First-principles data

formula & symmetry & functional & real permittivity ε′ at 633 nm & imaginary permittivity ε″ at 633 nm \\
\hline
LaAgZn$_{2}$ & Fm-3m & DFT (r2SCAN) & -7.1 & 21 \\
La3Rh2Ag2Si4 & Immm & DFT (r2SCAN) & 3.3 & 13 \\
La3Y2Au3 & Immm & DFT (r2SCAN) & -3.0 & 17 \\
ScRuB4 & Cmmm & DFT (r2SCAN) & 9.4 & 18 \\
ZrNiZn$_{2}$ & F-43m & DFT (r2SCAN) & -1.1 & 16 \\
ScTiRuIr & F-43m & DFT (r2SCAN) & 2.6 & 24 \\
NiPtTe$_{2}$ & R3m & r2SCAN+rVV10 & -11 & 17 \\
Zr5C3As2 & R-3m & DFT (r2SCAN) & 8.8 & 17 \\
Sc$_{5}$Ru$_{2}$ & C2/c & DFT (r2SCAN) & 5.2 & 20 \\
Y$_{2}$Sc$_{2}$Si$_{2}$N & I4/mmm & DFT (r2SCAN) & 5.6 & 18 \\
Ba2IrNSe & P4/mmm & r2SCAN+rVV10 & 4.3 & 3.9 \\
Nb2Pd9Pt & P4/mmm & DFT (r2SCAN) & -3.7 & 37 \\
ZnMnN & R3m & DFT (r2SCAN) & 5.2 & 16 \\
Zr$_{2}$CrIn & P4/mmm & DFT (r2SCAN) & 9.7 & 28 \\
YMg$_{11}$In & C2/m & DFT (r2SCAN) & -25 & 24 \\
Zr$_{4}$CuInN$_{2}$ & P-6m2 & DFT (r2SCAN) & 0.06 & 17 \\
Ca$_{2}$Rh$_{3}$Ir$_{2}$B$_{4}$ & Fmmm & DFT (r2SCAN) & -0.50 & 16 \\
IrAl$_{3}$ & P6$_{3}$/mmc & DFT (r2SCAN) & 12 & 9.0 \\
ordered Zr$_{0.8}$Ti$_{0.2}$Ru & P4/mmm & DFT (r2SCAN) & 8.5 & 26 \\
Co$_{2}$Ir$_{3}$ & R-3m & DFT (r2SCAN) & -26 & 30 \\
Ca$_{3}$AgIn & Cmcm & DFT (r2SCAN) & -8.7 & 5.4 \\
MgAl4 & Immm & DFT (r2SCAN) & -50 & 28 \\
Ag$_{2}$Au$_{8}$Ga & C2/m & DFT (r2SCAN) & -15 & 6.6 \\
Ti$_{8}$FeAg$_{3}$ & P4/mmm & DFT (r2SCAN) & -0.09 & 31 \\